Within HSE, LiTaNF3 (P1) is found to have a calculated direct band gap of 4.61 eV.
NiIn2 (I4/mcm) was studied in r²SCAN, where its volumetric mass density equals 8.62 g/cc, its energy relative to competing phases equals 55 meV atom⁻¹, its cohesive energy (E_coh) equals 3.29 eV per atom and its DOS at the Fermi level equals 0.45 per eV per atom.
Within r²SCAN, CaTi5Pd2 (P4/mmm, #123) is found to have a net magnetization of 0.00 Bohr magnetons per atom.
BaMgTa2O6 (Fm-3m, #225) was studied in GGA-PBEsol, where its volumetric mass density equals 7.91 g/cc and its DOS at the Fermi level equals 0.27 per eV per atom.
Li2CaF4 (I4/mmm) (compare: mixture) was studied in PBEsol against the same mixture, where its PBEsol energy relative to the mixture of competing phases equals 27 meV atom⁻¹.
Within r2SCAN+rVV10, Hf2Zr2C3Cl2 (P-3m1) is found to have a heat of formation of -1.47 eV per atom.
Within r²SCAN, CaCu5-type YFe5 is found to have a calculated bandgap of 0.00 eV.
Within HSE06 with spin-orbit coupling, defect chalcopyrite cadmium gallium telluride is found to have an energy gap Eg from the HSE06 hybrid functional with spin–orbit interaction of 1.73 eV, an energy separation between the VBM and the split-off band in HSE06 of 0.943 eV, a HSE06 spin-splitting energy ΔE at the VBM of 0.000 meV, a HSE06 Rashba coefficient αR at the VBM of 0.11 eV Å, a spin splitting at the bottom of the conduction band with the HSE06 hybrid functional of 3 meV and a Rashba spin-orbit coupling parameter at the bottom of the conduction band in HSE06 of 0.17 eV Å.
Ge2SiH (P-1, #2) was studied in r2SCAN+rVV10, where its mean conduction-band effective mass parallel to the layers equals 0.20 m_0.
Hf2Ti4CN (Immm) was studied in r²SCAN, where its cell volume per atom equals 15.2 Å³/atom.
Within HSE, Rb2PdO2 (I4/mmm, #139) is found to have a calculated bandgap of 1.83 eV.
RhSeBr (P6_3mc, #186) was studied in HSE, where its calculated bandgap equals 1.84 eV.